{"compound": "AuAsS", "space_group": "P21/m", "method": "r²SCAN+rVV10", "magnetic moment [μB/atom]": 0.00}
{"compound": "KGeON", "space_group": "Pca21", "method": "r2SCAN meta-GGA", "magnetic moment [μB/atom]": 0.00}
{"compound": "Ti2NbSn", "space_group": "Fm-3m", "method": "DFT (PBEsol)", "magnetic moment [μB/atom]": 0.00}
{"compound": "CdSb2", "space_group": "I4122", "method": "r²SCAN+rVV10", "magnetic moment [μB/atom]": 0.00}
{"compound": "SrTiTeO6", "space_group": "P312", "method": "r2SCAN meta-GGA", "magnetic moment [μB/atom]": 0.00}
{"compound": "Bi3GeSe6", "space_group": "R3", "method": "rev-vdW-DF2", "magnetic moment [μB/atom]": 0.00}
{"compound": "CaMo5O8", "space_group": "P21/c", "method": "HSE06 hybrid DFT", "magnetic moment [μB/atom]": 0.00}
{"compound": "L12 YPt3", "method": "DFT (PBEsol)", "magnetic moment [μB/atom]": 0.00}
{"compound": "Ba3CaO4", "space_group": "R-3c", "method": "r2SCAN meta-GGA", "magnetic moment [μB/atom]": 0.00}
{"compound": "gamma-CsPbI3", "method": "r²SCAN+rVV10", "magnetic moment [μB/atom]": 0.00}
{"compound": "K3BiO4", "space_group": "P-1", "method": "r2SCAN meta-GGA", "magnetic moment [μB/atom]": 0.00}
{"compound": "Zr2Ga", "space_group": "I4/mcm", "method": "r2SCAN meta-GGA", "magnetic moment [μB/atom]": 0.00}
{"compound": "PdS2Cl6", "space_group": "P-1", "method": "rev-vdW-DF2", "magnetic moment [μB/atom]": 0.00}
{"compound": "Li5Ca3Zn2", "space_group": "P4/mbm", "method": "r2SCAN meta-GGA", "magnetic moment [μB/atom]": 0.00}
{"compound": "SrYCuS3", "space_group": "Pnma", "method": "r²SCAN+rVV10", "magnetic moment [μB/atom]": 0.00}
{"compound": "Zn(N3)2", "space_group": "C2", "method": "r²SCANh", "magnetic moment [μB/atom]": 0.00}
{"compound": "Ba5GeBr4", "space_group": "I4/m", "method": "r2SCAN meta-GGA", "magnetic moment [μB/atom]": 0.00}
{"compound": "InAl2P3", "space_group": "Imm2", "method": "r²SCANh", "magnetic moment [μB/atom]": 0.00}
{"compound": "LiCrTiO4", "space_group": "P4322", "method": "r²SCAN+U", "magnetic moment [μB/atom]": 0.00}
{"compound": "Y2AuSe", "space_group": "Cmcm", "method": "r2SCAN meta-GGA", "magnetic moment [μB/atom]": 0.00}
{"compound": "AgCuCdSiSe4", "space_group": "I-4", "method": "HSE06+D3", "magnetic moment [μB/atom]": 0.00}
{"compound": "ScHf5N5", "space_group": "C2/m", "method": "r2SCAN meta-GGA", "magnetic moment [μB/atom]": 0.00}
{"compound": "SrMgAg2", "space_group": "Pna21", "method": "r2SCAN meta-GGA", "magnetic moment [μB/atom]": 0.00}
{"compound": "HfSeS", "space_group": "P21/m", "method": "HSE06+D3", "magnetic moment [μB/atom]": 0.00}